crystal  symmetry  theory  remark  ΔE$_{mix}$ vs. Pm$\bar{3}$m NbFe$_3$ and Pm$\bar{3}$m TaFe$_3$ [meV per atom]
tetragonal ordered Ta$_{0.5}$Nb$_{0.5}$Fe$_3$  P4/mmm  r2SCAN meta-GGA  doubtful: it includes the strain energy of another functional's geometry  0.096
cubic ordered Ta$_{0.25}$Nb$_{0.75}$Fe$_3$  Im$\bar{3}$m  DFT (PBEsol)  -  0.261